crystal  space group  method  result
barium strontium fluoride (Ba2SrF6)  Immm, orthorhombic  HSE06, of the electrons alone, at long wavelengths  birefringence 0.001; refractive index 1.473
Ag3AsI6  P-3, trigonal  HSE  calculated band gap 2.30 eV
intermetallic Ti5Ga4  P63/mcm, hexagonal  r²SCAN  formation energy -0.50 eV/atom
CaMg2Pd  Cmcm  GGA-PBEsol  phonon-limited resistivity at 300 K along the best direction 7.28 μΩ cm; ratio of the highest to the lowest resistivity by direction 1.76
cesium niobium molybdenum oxide (CsNbMoO6)  Cc, monoclinic  r²SCAN  electronic permittivity by r2SCAN 4.62
corundum-type dititanium trioxide  R-3c, rhombohedral  r²SCAN  magnetic moment 0.00 μB/atom
thallium metaniobate (TlNbO3)  P4mm, tetragonal  vdW-DF-cx  density 8.34 g/cm³; energy above competing phases 39 meV/atom
ScZn3  P63/mmc  r2SCAN+rVV10  highest plasma frequency of any direction 5.15 eV; difference between the highest and the lowest plasma frequency 0.57 eV
intermetallic MgZnGa  Imm2, orthorhombic  GGA-PBEsol  formation energy -0.05 eV/atom
CdAlSbS  R3m, rhombohedral  r2SCAN+rVV10 with independent particles and HSE06's gap  electronic permittivity by independent particles 7.37; spread of the onset of absorption between polarisations 0.50 eV; limiting solar efficiency of a film 500 nm thick 16.0 %; absorption coefficient at 589 nm 1.37 per μm
calcium aluminum nitride (Ca3AlN)  Pm-3m, cubic  r²SCAN  resistivity at 300 K 27.8 μΩ cm
caesium dibromochloride (CsBr2Cl)  Pmc21, orthorhombic  evGW0 from r2SCAN  least direct gap by evGW0 4.96 eV